Computed values

Within r2SCAN, a Zn atom (bonded to 4 O; 3.81 Å from the defect) at interstitial H (charge -1; as H on metal; nearest metals Ga at 1.6 Å, Ga at 2.0 Å, In at 2.6 Å, Zn at 3.5 Å and Zn at 3.5 Å) in amorphous InGaZnO4 (cooled at 270 K/ps) (remark: such values missed their lab check; a learned potential made the glass; usually not the lowest form at this charge) is found to have a ⁶⁷Zn NMR quadrupolar coupling parameter C_Q of -23.1 MHz and a quadrupolar asymmetry parameter ηQ of 0.60.